First-principles data

## TiMo3CN3 (space group P3m1), W substituting for Mo (site 1 of 3), 8.33% W
DFT-r2SCAN results
electronic density of states near the Fermi level (within about 0.4 eV): 0.471 states/eV per atom